Calculated properties

| compound | case | theory | remark | vertical charge transition level above the Si VBM (charge +2 → +1) [eV] | E_rel (q: +2 → +1, after the vertical transition) [eV] | vertical charge transition level above the Si VBM (charge +1 → +2) [eV] | E_rel (q: +1 → +2, after the vertical transition) [eV] | configuration coordinate displacement ΔQ for the +2/+1 transition [amu^½ Å] |
|---|---|---|---|---|---|---|---|---|
| silicon monovacancy near the interface of SiO2 with the (110) face of silicon | 6.7 Å from interface 1 into the Si, bonded to 4 Si atoms | HSE | one site in one model; one charge is only metastable; a nearby site is lower; a lower state of another sort isn't counted; this method missed its lab check | -0.05 | 0.20 | -0.40 | 0.15 | 3.9 |